Calculated properties

## diamond cubic Si, zinc-fluorine pair (Zn_Si–F_i), charge +1, spin 1, about Cs symmetry, nucleus: Si with 4 Si at 2.34 to 2.36 Å, 6.81 Å from the atom with the most spin, mean of 2 alike
DFT-HSE06 results
remark: the ground state is unsure; not fully relaxed; sensitive to the k-mesh; the isotropic part lacks core polarization
isotropic ²⁹Si hyperfine parameter A_iso: -6.48 MHz
b(²⁹Si) (A∥ = a + 2b): -2.80 MHz